Calculated properties

pristine NiAl (110) facet, surface Ni atom (bonded to 6 Al and 4 Ni, and to Si and I of the adsorbate; 0.1 Å above the adsorbate-free surface's top heavy atom) beside reacted SiI4 (split into Si (on Al and Ni) and 4 × I (on Al and Ni)), coverage 1.08 × 10¹⁴ cm⁻² | r2SCAN ΔSCF on r2SCAN+rVV10 geometries (remark: its lab check passed, but had no case like this; other products may be lower) | core-level Ni 2p3/2 binding energy (from the Fermi level, calibrated to one measured line) 852.86 eV | core-level Ni 2p3/2 binding-energy shift (relative to the substrate's own line) -0.01 eV | initial-state part of the Ni 2p3/2 shift (relative to the substrate's own line) 0.04 eV | final-state (screening) part of the Ni 2p3/2 shift (relative to the substrate's own line) -0.05 eV
bare NiSi (010) substrate (Pnma axes, b < a, c), surface Ni atom (bonded to 4 Si, and to P of the adsorbate; 0.2 Å above the adsorbate-free surface's top heavy atom) beside intact adsorbed PH3, coverage 0.89 × 10¹⁴ cm⁻² | PBEsol ΔSCF on r2SCAN+rVV10 geometries (remark: its lab check passed, but had no case like this; the thin slab distorts; the surface is metastable, as it has a lower form; its calibration, in a metal, may not carry over; at best metastable, as a reacted form is lower) | core-level Ni 2p3/2 binding energy (from the Fermi level, calibrated to one measured line) 853.29 eV